First-principles data

cubic YCu4In (F-43m, No. 216), hole transport
functional: r²SCAN+SOC
remark: The undoped crystal's own electrons and holes change the coefficient by 10 μV/K or more up to 10²⁰ per cm³ at 300 K, up to 10²¹ at 600 K and up to 10²¹ at 900 K, and the second set's often at heavier doping and lower temperature too. Those values hang on the overlap, and on giving electrons and holes the same relaxation time. r2SCAN can close a real gap. HSE06 gives these bands no gap
absolute Seebeck coefficient S(T = 900 K) at doping level N = 1e+18 cm⁻³: 6 μV K⁻¹
absolute Seebeck coefficient S(T = 900 K) at doping level N = 1e+19 cm⁻³: 9 μV K⁻¹
absolute Seebeck coefficient S(T = 900 K) at doping level N = 1e+20 cm⁻³: 40 μV K⁻¹
absolute Seebeck coefficient S(T = 900 K) at doping level N = 1e+21 cm⁻³: 135 μV K⁻¹

RbCr3O8 (C2/m)
functional: r²SCAN+U
V/N: 15.6 A^3/atom

monoclinic Bi3(Se2O5)(SeO3)3F (P2_1, No. 4)
functional: r²SCAN
remark: signs depend on the cell's orientation
purely electronic Pockels coefficient r22: 0.36 pm/V
purely electronic Pockels coefficient r61: 0.28 pm/V
purely electronic Pockels coefficient r52: -0.03 pm/V
purely electronic Pockels coefficient r12: 0.29 pm/V
purely electronic Pockels coefficient r32: 0.24 pm/V
purely electronic Pockels coefficient r43: 0.24 pm/V

tetragonal Ba5Y8Mn4O21 (I4/m, No. 87), temperature: 600 K
functional: r²SCAN+U
wavenumber below which vibrational modes carry 50% of the heat current: 47 cm^-1
wavenumber below which vibrational modes carry 90% of the heat current: 225 cm^-1

rhombohedral zinc hexafluorozirconate (R-3, No. 148)
functional: r²SCAN
root-mean-square displacement of Zn along one axis at 298 K: 0.095 Å
root-mean-square displacement of Zr along one axis at 298 K: 0.088 Å
root-mean-square displacement of F along one axis at 298 K: 0.134 Å

orthorhombic Sr2MgBiP (Cmc2_1, No. 36)
functional: r²SCAN and r²SCAN+rVV10
refractive index for light polarized along the a axis: 2.972
refractive index for light polarized along the b axis: 2.924
nc: 2.856

orthorhombic Ag2BiAlS4 (Pmn2_1, No. 31)
functional: r²SCAN
refractive index for light polarized along the a axis: 2.815
refractive index for light polarized along the b axis: 2.440
nc: 2.619

orthorhombic BaYAgSeS2 (Cmcm, No. 63)
functional: r²SCAN and r²SCAN+rVV10
highest polar LO phonon frequency: 284 cm^-1

Sb3O2F5 (P2/c)
functional: r²SCAN+rVV10
percentage lattice strain Δa/a at 1% volume dilatation: 0.23
percent change in lattice parameter b per 1% change in volume: 0.43
percent expansion of the c axis for 1% volume expansion: 0.39

monoclinic ScSe2 (C2/m, No. 12)
functional: HSE06+SOC
electrical conductivity per relaxation time σ/τ of the undoped material in its most conductive direction at 900 K: 0.00018 ×10¹⁸ per Ω m s
intrinsic conductivity per relaxation time σ/τ at 900 K along the second most conductive axis: 7.6e-05 ×10¹⁸ per Ω m s
σ3/τ (undoped, 900 K): 6.2e-05 ×10¹⁸ per Ω m s

monoclinic CsBiO2 (C2/c, No. 15)
functional: r²SCAN
calculated direct band gap: 2.75 eV
calculated Eg (with SOC): 2.65 eV

rhombohedral hafnium nitride iodide (R-3m, No. 166), n-type conduction
functional: HSE06+SOC
absolute Seebeck coefficient S(T = 300 K) at doping level N = 1e+18 cm⁻³: -589 μV K⁻¹
absolute Seebeck coefficient S(T = 300 K) at doping level N = 1e+19 cm⁻³: -391 μV K⁻¹
absolute Seebeck coefficient S(T = 300 K) at doping level N = 1e+20 cm⁻³: -193 μV K⁻¹
absolute Seebeck coefficient S(T = 300 K) at doping level N = 1e+21 cm⁻³: -35 μV K⁻¹

1T-platinum disulfide, temperature: 600 K
functional: r²SCAN+rVV10
wavenumber below which vibrational modes carry 50% of the heat current: 90 cm^-1
wavenumber below which vibrational modes carry 90% of the heat current: 143 cm^-1

rhombohedral AlSiS (R-3m, No. 166)
functional: r²SCAN+rVV10
percentage lattice strain Δa/a at 1% volume dilatation: 0.15
percent expansion of the c axis for 1% volume expansion: 0.70

Ba8Bi4H2O (I4/mmm)
functional: r²SCAN+rVV10
calculated lowest direct energy gap with spin–orbit effects: 0.33 eV

tetragonal Th2Tl (I4/mcm, No. 140)
functional: PBEsol+SOC
SC gap: 0.023 meV
London magnetic penetration depth: 78 nm
coherence length ξ: 2300 nm
electronic heat capacity coefficient renormalised by electron-phonon coupling: 7.9 mJ/(K² mol of formula units)
DOS at EF summed over both spin channels: 0.80 per eV per atom
unscreened plasma frequency: 3.0 eV

orthorhombic Ag2HgSnTe2S2 (Fmm2, No. 42), n-type conduction
functional: r²SCAN+SOC
remark: The undoped crystal's own electrons and holes change the coefficient by 10 μV/K or more up to 10¹⁸ per cm³ at 300 K, up to 10¹⁹ at 600 K and up to 10²⁰ at 900 K, and the second set's often at heavier doping and lower temperature too. Those values hang on the overlap, and on giving electrons and holes the same relaxation time. r2SCAN can close a real gap. HSE06 gives these bands a gap of 0.29 eV
absolute Seebeck coefficient S(T = 300 K) at doping level N = 1e+18 cm⁻³: -15 μV K⁻¹
absolute Seebeck coefficient S(T = 300 K) at doping level N = 1e+19 cm⁻³: -68 μV K⁻¹
absolute Seebeck coefficient S(T = 300 K) at doping level N = 1e+20 cm⁻³: -48 μV K⁻¹

K2PdH4 (I4/mmm), holes
functional: HSE06+SOC
remark: The holes are so heavy that they may hop rather than move in bands, which the calculation assumes
maximum PF/τ at 300 K: 12 ×10¹⁰ W/(m K² s)
maximum PF/τ at 600 K: 14 ×10¹⁰ W/(m K² s)
maximum PF/τ at 900 K: 12 ×10¹⁰ W/(m K² s)

monoclinic SbTeSe (C2/m, No. 12)
functional: r²SCAN+SOC
remark: The undoped crystal's own electrons and holes change the coefficient by 10 μV/K or more up to 10¹⁹ per cm³ at 300 K, up to 10²⁰ at 600 K and up to 10²⁰ at 900 K, and the second set's often at heavier doping and lower temperature too. Those values, of which some even have their sign reversed, hang on the overlap, and on giving electrons and holes the same relaxation time. r2SCAN can close a real gap. HSE06 gives these bands a gap of 0.21 eV
Seebeck coefficient α (undoped, direction of maximum σ, T = 300 K): -72 μV K⁻¹
Seebeck coefficient α (undoped, direction of maximum σ, T = 600 K): -88 μV K⁻¹
Seebeck coefficient α (undoped, direction of maximum σ, T = 900 K): -119 μV K⁻¹
intrinsic thermopower along the second most conductive direction at 300 K: 152 μV K⁻¹
intrinsic thermopower along the second most conductive direction at 600 K: 161 μV K⁻¹
intrinsic thermopower along the second most conductive direction at 900 K: 135 μV K⁻¹

La3AlS6 (Cmc21), S 2p core level, reference: 2H-TaS2, in space group 194
functional: r²SCAN
electron binding energy with the valence band edge Ev taken as zero: 160.13 eV
XPS chemical shift: -0.68 eV
initial-state term of the binding energy shift ΔEB: -1.48 eV
final-state contribution to the core-level shift: 0.80 eV

tetragonal Ba2ZrSe2S2 (I4/mmm, No. 139)
functional: r²SCAN+rVV10
frequency of the highest phonon mode: 453 cm^-1
highest Γ-point LO phonon wavenumber: 425 cm^-1
average phonon frequency: 140 cm^-1
equivalent Debye temperature for the first phonon frequency moment: 269 K
width of the largest phonon bandgap: 88 cm^-1
energy of zero-point lattice vibrations: 26.1 meV per atom

alpha-tungsten
functional: r²SCAN
root-mean-square displacement of W along one axis at 0 K: 0.025 Å

hexagonal yttrium nitride (P6_3/mmc, No. 194), hole transport
functional: r²SCAN+SOC
(PF/τ)_max (300 K, abs(S) ≥ 100 μV/K): 4.5 ×10¹⁰ W/(m K² s)
(PF/τ)_max (600 K, abs(S) ≥ 100 μV/K): 20 ×10¹⁰ W/(m K² s)

tetragonal La2NiO4 (I4/mmm, No. 139)
functional: HSE
electronic part of the relative permittivity (εel): 4.67
refractive index n: 2.16
n_max − n_min: 0.100
normal-incidence reflectance below the band gap: 0.135
electronic part of the polarisability (αel): 12.4 Å³ per formula unit